First-principles data

| crystal | space group | system | theory | result | experiment |
|---|---|---|---|---|---|
| Mg4H2O5 | P-3m1 | +1.5% uniaxial strain along [1-100] | PET-OMAD-S+D3(BJ) (machine-learned potential) | energy relative to the unstrained cell 1.489 meV/atom; uniaxial stress, positive in tension 3.749 GPa | - |
| rock-salt NaCl | - | - | PBE | static permittivity 6 | static permittivity = 5.9 (halite, 100 Hz to 10 MHz) |
| VHf4C5 | R-3m | - | PBEsol | energy of formation -0.9 eV/atom | - |
| HfMoC2 | P4/mmm | on the lattice of TaMoC2 | PBEsol | lowest optical phonon at the zone centre (negative if imaginary) 182.2 cm⁻¹ | - |